Calculated properties

crystal & system & functional & lowest optical phonon frequency at Γ (imaginary shown as negative) [cm-1] \\
\hline
CsCl-type CoGa & -1% uniaxial strain along [001] & PET-OMAD-S (machine-learned potential) & 236.5 \\